Calculated properties

- antipolar Pbca phase of HfO$_{2}$, coherent with the (001) plane of the polar phase at +2% biaxial strain, in its own most stable orientation: DFT (LDA) (remark: not checked against measurements) shortest edge length of the pseudo-cubic unit cell 4.870 Å, length of the middle pseudocubic axis 5.077 Å, pseudocubic long-axis length 5.286 Å
- monoclinic (P21/c) Hf0.5Zr0.5O2 with Cr on 6.25% of the cation sites and compensating vacancies on 1.56% of the O sites, stress-free, one quasi-random Hf15Zr15Cr2O63 cell: DFT-PBEsol (remark: not checked against measurements) shortest edge length of the pseudo-cubic unit cell 5.107 Å, length of the middle pseudocubic axis 5.161 Å, pseudocubic long-axis length 5.291 Å
- tetragonal (P42/nmc) ZrO2 with Ce on 6.25% of the cation sites, with the dopants filling adjacent cation planes in turn, normal to the polar phase's c axis, stress-free, Zr30Ce2O64 cell: DFT (LDA) shortest edge length of the pseudo-cubic unit cell 5.053 Å, length of the middle pseudocubic axis 5.055 Å, pseudocubic long-axis length 5.125 Å
- lanthanum-doped HfO$_{2}$, monoclinic P21/c polymorph, 18.8% cation-site substitution, 4.69% of O sites vacant as compensation, fully relaxed Hf$_{26}$La$_{6}$O$_{61}$ supercell, one special quasi-random structure: DFT-r2SCAN (remark: not checked against measurements) shortest edge length of the pseudo-cubic unit cell 5.228 Å, length of the middle pseudocubic axis 5.275 Å, pseudocubic long-axis length 5.368 Å
- antipolar orthorhombic (Pbca) ZrO$_{2}$ co-doped with 3.12 cat.% La and 3.12 cat.% Nb, fully relaxed Zr$_{30}$LaNbO$_{64}$ supercell, one special quasi-random structure: r2SCAN+rVV10 (remark: not checked against measurements) shortest edge length of the pseudo-cubic unit cell 5.049 Å, length of the middle pseudocubic axis 5.098 Å, pseudocubic long-axis length 5.269 Å
- antipolar orthorhombic (Pbca) Hf0.5Zr0.5O2 with Sc on 6.25% of the cation sites and compensating vacancies on 1.56% of the O sites, stress-free, one quasi-random Hf15Zr15Sc2O63 cell: DFT-PBEsol (remark: not checked against measurements) shortest edge length of the pseudo-cubic unit cell 5.008 Å, length of the middle pseudocubic axis 5.069 Å, pseudocubic long-axis length 5.225 Å
- antipolar orthorhombic (Pbca) HfO$_{2}$ co-doped with 12.5 cat.% La and 12.5 cat.% Nb, fully relaxed Hf$_{24}$La$_{4}$Nb$_{4}$O$_{64}$ supercell, one special quasi-random structure: DFT-r2SCAN (remark: not checked against measurements) shortest edge length of the pseudo-cubic unit cell 5.077 Å, length of the middle pseudocubic axis 5.136 Å, pseudocubic long-axis length 5.278 Å
- tetragonal (P42/nmc) ZrO2 with Y on 6.25% of the cation sites and compensating vacancies on 1.56% of the O sites, clamped to the polar phase's (001) plane at 0% biaxial strain, in its own lowest orientation, one quasi-random Zr30Y2O63 cell: DFT-PBEsol (remark: not checked against measurements) shortest edge length of the pseudo-cubic unit cell 5.066 Å, length of the middle pseudocubic axis 5.079 Å, pseudocubic long-axis length 5.265 Å
- tetragonal (P42/nmc) HfO2 with Mg on 3.12% of the cation sites and compensating vacancies on 1.56% of the O sites, stress-free, one quasi-random Hf31MgO63 cell: DFT-HSE06 (remark: not checked against measurements; the tetragonal cell is distorted, and is tetragonal only on average) shortest edge length of the pseudo-cubic unit cell 5.064 Å, length of the middle pseudocubic axis 5.072 Å, pseudocubic long-axis length 5.179 Å
- Sc-doped, O-deficient tetragonal Hf$_{0.25}$Zr$_{0.75}$O$_{2}$ (P42/nmc) with Sc on 6.25% of cation sites and compensating vacancies on 1.56% of O sites, fully relaxed Zr$_{23}$Hf$_{7}$Sc$_{2}$O$_{63}$ supercell, one special quasi-random structure: r2SCAN+rVV10 (remark: not checked against measurements) shortest edge length of the pseudo-cubic unit cell 5.071 Å, length of the middle pseudocubic axis 5.071 Å, pseudocubic long-axis length 5.168 Å
- ferroelectric orthorhombic (Pca2_1) HfO$_{2}$ with 3.12% uncompensated oxygen vacancies (per O site), epitaxially matched to polar-phase (111) at -2% in-plane biaxial strain, oriented to minimize its own energy, Hf$_{32}$O$_{62}$ cell: DFT (LDA) (remark: not checked against measurements) shortest edge length of the pseudo-cubic unit cell 4.936 Å, length of the middle pseudocubic axis 4.941 Å, pseudocubic long-axis length 5.135 Å
- P42/nmc tetragonal HfO$_{2}$ containing 6.25% lanthanum and 6.25% niobium on the metal sites, film constrained in plane to the (001) net of the polar phase, biaxially strained by 0%, own lowest-energy orientation, alloy modeled by one Hf$_{28}$La$_{2}$Nb$_{2}$O$_{64}$ SQS: DFT (LDA) (remark: not checked against measurements) shortest edge length of the pseudo-cubic unit cell 5.017 Å, length of the middle pseudocubic axis 5.046 Å, pseudocubic long-axis length 5.203 Å
- monoclinic (P21/c) HfO2 with Se on 6.25% of the anion sites, stress-free, Hf32O60Se4 cell: DFT-PBEsol (remark: not checked against measurements) shortest edge length of the pseudo-cubic unit cell 5.229 Å, length of the middle pseudocubic axis 5.246 Å, pseudocubic long-axis length 5.287 Å
- monoclinic (P21/c) Hf0.5Zr0.5O2 with Al on 12.5% of the cation sites and Ta on 12.5% of the cation sites, stress-free, one quasi-random Hf12Zr12Al4Ta4O64 cell: r2SCAN+rVV10 (remark: not checked against measurements) shortest edge length of the pseudo-cubic unit cell 5.054 Å, length of the middle pseudocubic axis 5.081 Å, pseudocubic long-axis length 5.287 Å
- vacancy-compensated antipolar Pbca-Hf$_{0.5}$Zr$_{0.5}$O$_{2}$ (12.5 cation% Y, 6.25 cation% Ce, 3.12% of O sites vacant), fully relaxed Hf$_{13}$Zr$_{13}$Y$_{4}$Ce$_{2}$O$_{62}$ supercell, one special quasi-random structure: DFT (LDA) shortest edge length of the pseudo-cubic unit cell 5.053 Å, length of the middle pseudocubic axis 5.094 Å, pseudocubic long-axis length 5.216 Å
- tetragonal (P42/nmc) Hf0.5Zr0.5O2 with Ga on 6.25% of the cation sites and Ta on 6.25% of the cation sites, stress-free, one quasi-random Hf14Zr14Ga2Ta2O64 cell: DFT-PBEsol (remark: not checked against measurements; the tetragonal cell has distorted in this method) shortest edge length of the pseudo-cubic unit cell 5.044 Å, length of the middle pseudocubic axis 5.066 Å, pseudocubic long-axis length 5.217 Å
- tetragonal (P42/nmc) HfO2 with La on 6.25% of the cation sites, compensating vacancies on 1.56% of the O sites and uncompensated vacancies on 3.12% of the O sites, stress-free, one quasi-random Hf30La2O61 cell: DFT-PBEsol (remark: not checked against measurements; the tetragonal cell is distorted, and is tetragonal only on average) shortest edge length of the pseudo-cubic unit cell 5.100 Å, length of the middle pseudocubic axis 5.104 Å, pseudocubic long-axis length 5.137 Å
- P42/nmc tetragonal HfO$_{2}$ containing 12.5% indium and 12.5% niobium on the metal sites, fully relaxed Hf$_{24}$In$_{4}$Nb$_{4}$O$_{64}$ supercell, one special quasi-random structure: r2SCAN+rVV10 (remark: not checked against measurements; the tetragonal cell is distorted, and is tetragonal only on average) shortest edge length of the pseudo-cubic unit cell 5.055 Å, length of the middle pseudocubic axis 5.071 Å, pseudocubic long-axis length 5.221 Å
- strontium-doped Hf$_{0.5}$Zr$_{0.5}$O$_{2}$, monoclinic P21/c polymorph, 9.38% cation-site substitution, 4.69% of O sites vacant as compensation, fully relaxed Zr$_{15}$Hf$_{14}$Sr$_{3}$O$_{61}$ supercell, one special quasi-random structure: DFT (LDA) (remark: not checked against measurements) shortest edge length of the pseudo-cubic unit cell 5.113 Å, length of the middle pseudocubic axis 5.166 Å, pseudocubic long-axis length 5.253 Å
- polar orthorhombic (Pca21) HfO$_{2}$ with Mg on 3.12% of the cation sites and compensating vacancies on 1.56% of the O sites, film constrained in plane to the (111) net of the polar phase, biaxially strained by -3%, own lowest-energy orientation, alloy modeled by one Hf$_{31}$MgO$_{63}$ SQS: DFT (LDA) (remark: not checked against measurements) shortest edge length of the pseudo-cubic unit cell 4.933 Å, length of the middle pseudocubic axis 4.962 Å, pseudocubic long-axis length 5.109 Å
- tetragonal (P42/nmc) ZrO2 with Ga on 6.25% of the cation sites and compensating vacancies on 1.56% of the O sites, clamped to the polar phase's (001) plane at 0% biaxial strain, in its own lowest orientation, one quasi-random Zr30Ga2O63 cell: r2SCAN+rVV10 (remark: not checked against measurements) shortest edge length of the pseudo-cubic unit cell 5.051 Å, length of the middle pseudocubic axis 5.067 Å, pseudocubic long-axis length 5.261 Å
- Co-doped antipolar orthorhombic Pbca ZrO$_{2}$ with 6.25% Co on the cation sites and 3.12% charge-compensating O vacancies on the O sites, fully relaxed Zr$_{30}$Co$_{2}$O$_{62}$ supercell, one special quasi-random structure: DFT-PBEsol (remark: not checked against measurements) shortest edge length of the pseudo-cubic unit cell 5.011 Å, length of the middle pseudocubic axis 5.088 Å, pseudocubic long-axis length 5.233 Å
- tetragonal (P42/nmc) HfO2 with Be on 3.12% of the cation sites and compensating vacancies on 1.56% of the O sites, stress-free, one quasi-random Hf31BeO63 cell: DFT-r2SCAN (remark: not checked against measurements; the tetragonal cell is distorted, and is tetragonal only on average) shortest edge length of the pseudo-cubic unit cell 5.062 Å, length of the middle pseudocubic axis 5.069 Å, pseudocubic long-axis length 5.191 Å
- tetragonal (P42/nmc) HfO2 with N on 3.12% of the anion sites and compensating vacancies on 1.56% of the O sites, stress-free, Hf32O61N2 cell: DFT (LDA) (remark: not checked against measurements) shortest edge length of the pseudo-cubic unit cell 5.007 Å, length of the middle pseudocubic axis 5.010 Å, pseudocubic long-axis length 5.083 Å
- Al-doped, O-deficient tetragonal ZrO$_{2}$ (P42/nmc) with Al on 6.25% of cation sites and compensating vacancies on 1.56% of O sites, film constrained in plane to the (001) net of the polar phase, biaxially strained by -2%, own lowest-energy orientation, alloy modeled by one Zr$_{30}$Al$_{2}$O$_{63}$ SQS: DFT-PBEsol (remark: not checked against measurements) shortest edge length of the pseudo-cubic unit cell 4.933 Å, length of the middle pseudocubic axis 5.097 Å, pseudocubic long-axis length 5.136 Å
- Sn-doped monoclinic ZrO$_{2}$ (P21/c) with 37.5% of cation sites substituted, fully relaxed Zr$_{20}$Sn$_{12}$O$_{64}$ supercell, one special quasi-random structure: DFT (LDA) (remark: not checked against measurements; the monoclinic phase is strongly distorted) shortest edge length of the pseudo-cubic unit cell 5.042 Å, length of the middle pseudocubic axis 5.110 Å, pseudocubic long-axis length 5.385 Å
- calcium-doped HfO$_{2}$, monoclinic P21/c polymorph, 3.12% cation-site substitution, 1.56% of O sites vacant as compensation, film constrained in plane to the (001) net of the polar phase, biaxially strained by +3%, own lowest-energy orientation, alloy modeled by one Hf$_{31}$CaO$_{63}$ SQS: DFT-r2SCAN (remark: not checked against measurements) shortest edge length of the pseudo-cubic unit cell 5.100 Å, length of the middle pseudocubic axis 5.185 Å, pseudocubic long-axis length 5.409 Å
- Sr-doped antipolar orthorhombic Pbca HfO$_{2}$ with 3.12% Sr on the cation sites and 1.56% charge-compensating O vacancies on the O sites, film constrained in plane to the (111) net of the polar phase, biaxially strained by +1%, own lowest-energy orientation, alloy modeled by one Hf$_{31}$SrO$_{63}$ SQS: DFT-r2SCAN (remark: not checked against measurements) shortest edge length of the pseudo-cubic unit cell 5.051 Å, length of the middle pseudocubic axis 5.105 Å, pseudocubic long-axis length 5.273 Å
- Ba-doped antipolar orthorhombic Pbca HfO$_{2}$ with 3.12% Ba on the cation sites and 1.56% charge-compensating O vacancies on the O sites, film constrained in plane to the (111) net of the polar phase, biaxially strained by +2%, own lowest-energy orientation, alloy modeled by one Hf$_{31}$BaO$_{63}$ SQS: DFT-r2SCAN (remark: not checked against measurements) shortest edge length of the pseudo-cubic unit cell 5.074 Å, length of the middle pseudocubic axis 5.131 Å, pseudocubic long-axis length 5.303 Å
- calcium-doped tetragonal ZrO$_{2}$ (P42/nmc), 3.12% of cation sites, with O vacancies on 1.56% (compensating) plus 1.56% (uncompensated) of O sites, fully relaxed Zr$_{31}$CaO$_{62}$ supercell, one special quasi-random structure: DFT-r2SCAN (remark: not checked against measurements) shortest edge length of the pseudo-cubic unit cell 5.099 Å, length of the middle pseudocubic axis 5.101 Å, pseudocubic long-axis length 5.208 Å
- Lu-doped, O-deficient tetragonal ZrO$_{2}$ (P42/nmc) with Lu on 18.8% of cation sites and compensating vacancies on 4.69% of O sites, fully relaxed Zr$_{26}$Lu$_{6}$O$_{61}$ supercell, one special quasi-random structure: r2SCAN+rVV10 (remark: not checked against measurements; nearer to cubic than to tetragonal) shortest edge length of the pseudo-cubic unit cell 5.112 Å, length of the middle pseudocubic axis 5.133 Å, pseudocubic long-axis length 5.135 Å
- Zn-doped antipolar orthorhombic Pbca Hf$_{0.5}$Zr$_{0.5}$O$_{2}$ with 9.38% Zn on the cation sites and 4.69% charge-compensating O vacancies on the O sites, fully relaxed Zr$_{15}$Hf$_{14}$Zn$_{3}$O$_{61}$ supercell, one special quasi-random structure: DFT-PBEsol (remark: not checked against measurements) shortest edge length of the pseudo-cubic unit cell 5.035 Å, length of the middle pseudocubic axis 5.100 Å, pseudocubic long-axis length 5.168 Å